{"compound": "Mo3Se2Te4", "space_group": "P3m1", "method": "M05-2X", "theoretical energy band gap [eV]": 2.47}
{"compound": "Li2MgHfSe4", "space_group": "P2/m, monoclinic", "method": "PET-OMAD-S+D3(BJ) (machine-learned potential)", "E_f [eV/atom]": -1.33}
{"compound": "CdHfO3 (cadmium hafnate)", "space_group": "R-3, rhombohedral", "system": "(10-10) in-plane biaxial strain of +0.8%", "method": "PET-OMAD-S (machine-learned potential)", "lowest optical phonon frequency at Γ (imaginary shown as negative) [1/cm]": 96.95}
{"compound": "CdAl2", "space_group": "Fm-3m, cubic", "method": "DFT (LDA)", "E_f [eV/atom]": 0.20}